{"compound": "cubic Y2O3", "space_group": "Ia-3", "system": "Cu on Y's site, charge +1, spin 1/2, on the Y site with 6 O at a mean 2.28 Å, about C1 symmetry", "method": "r2SCAN on HSE06 geometries", "total spin population on the Cu atoms [electrons]": 0.00, "total spin population on the O atoms [electrons]": 1.02, "total spin population on the Y atoms [electrons]": -0.03}
{"compound": "monoclinic hafnium(IV) oxide", "system": "La_{Hf}–Cuᵢ, defect charge -1, electron spin 1/2, point symmetry ~C1", "method": "PBEsol on HSE06 geometries", "remark": "this charge is never the stable one", "total spin population on the Cu atoms [electrons]": 0.26, "total spin population on the Hf atoms [electrons]": 0.35, "total spin population on the La atoms [electrons]": 0.00, "total spin population on the O atoms [electrons]": 0.39}
{"compound": "wurtzite zinc monoxide", "system": "Cu_{Zn}–Na_{Zn}, spin-1/2 center with charge -1, near-Cs symmetry", "method": "DD-PBE0 on HSE06 geometries", "total spin population on the Cu atoms [electrons]": 0.77, "total spin population on the Na atoms [electrons]": 0.00, "total spin population on the O atoms [electrons]": 0.22, "total spin population on the Zn atoms [electrons]": 0.01}